DFT results

crystal; case; method; remark; isotropic ¹³⁹La hyperfine coupling a [MHz]; axial ¹³⁹La hyperfine coupling b (A∥ = a + 2b) [MHz]
A-La₂O₃; vanadium atom occupying a La lattice site, charge +1, spin 1/2, about Cs symmetry, nucleus: La with 7 O at 2.33 to 2.72 Å, 3.4 Å from the atom with the most spin, mean of 2 alike; PBEsol on HSE06 geometries; "hardly checked against measurements for such a metal; the isotropic part lacks core polarization"; 7.03; 0.40